First-principles data

hexagonal Cl9Cs3V2 (space group P6_3/mmc) by r2SCAN+U+rVV10 => volume 28.4 Å³/atom
trigonal Cu8Sc3Zr (space group P3m1) by r²SCAN => plasma frequency 3.38 eV, rms Fermi velocity 2.97 ×10⁵ m/s, resistivity times mean free path 13.6 ×10⁻¹⁶ Ω m², lowest plasma frequency 2.99 eV, highest plasma frequency 3.56 eV, resistivity times mean free path along best axis 12.2 ×10⁻¹⁶ Ω m²
tetragonal Ru4TaZr5 (space group P4/mmm) by r²SCAN => wavelength (dip in reflectance) 400 nm, reflectance (dip in reflectance) 49 %
monoclinic C3MoV2W (space group Cm) by r²SCAN => plasma frequency 4.22 eV, rms Fermi velocity 3.75 ×10⁵ m/s, resistivity times mean free path 11.1 ×10⁻¹⁶ Ω m², lowest plasma frequency 3.52 eV, highest plasma frequency 5.21 eV, resistivity times mean free path along best axis 7.56 ×10⁻¹⁶ Ω m²
Ce2SeS (space group R-3m) by r²SCAN => nearest neighbours (Ce–S) 2.89 Å, nearest neighbours (Ce–Se) 3.03 Å
C13H9NO2 (space group P21) by r2SCAN+rVV10 => mean Bader basin volume (C) 10.2 Å³, mean Bader basin volume (H) 6.6 Å³, mean Bader basin volume (O) 16.0 Å³, mean Bader basin volume (N) 10.7 Å³
rhombohedral Bi2O3 (space group R-3c) by r²SCAN => energy above hull 44 meV/atom, cohesive energy 3.86 eV/atom, density 9.58 g/cm³, formation energy with spin-orbit coupling -1.062 eV/atom; vs experiment: Bi2O3 (P21/c): cohesive energy 1735.6 kJ/mol (298 K, standard enthalpy of atomisation), formation enthalpy -570.7 kJ/mol (298 K); Bi2O3 (bismite, P21/c): density 9 g/cm³
orthorhombic AlPt3V12 (space group Pmmm) by r²SCAN => resistivity times mean free path along worst axis 27.0 ×10⁻¹⁶ Ω m²